Within r²SCAN, ordered WS1.25Se0.75 in Pm is found to have a computed widest gap near the Fermi level of 0.933 eV and a computed gap between filled and empty levels of 0.933 eV. Within r²SCAN+rVV10, oxygen replacing nitrogen (O_N) in Sr2NBr in R-3m (1 of 7 replaced) is found to have a computed widest gap near the Fermi level of 2.166 eV and a computed gap between filled and empty levels of 0.000 eV. AlBP2 in P3m1 was studied in HSE, where its computed widest gap near the Fermi level equals 1.300 eV and its computed gap between filled and empty levels equals 1.300 eV. Within MS2, In3GaP3As in Pmm2 is found to have a computed widest gap near the Fermi level of 0.856 eV and a computed gap between filled and empty levels of 0.856 eV.